DFT results

Compound, System, Theory, Remark, Hf-177 isotropic HFCC [MHz], ¹⁷⁷Hf anisotropic hyperfine parameter b (A∥ = a + 2b) [MHz]
baddeleyite-type hafnium oxide, "point defect Vac_{O}, charge -1, spin 1/2, on the O site with 4 Hf at a mean 2.20 Å, about C1 symmetry, nucleus: Hf with 6 O at 2.02 to 2.29 Å, 3.27 Å from the atom with the most spin", DD-PBE0 on HSE06 geometries, "hardly checked against measurements for such a metal; the orbital term is left out, and may be large; the isotropic part lacks core polarization", -3.00, 3.56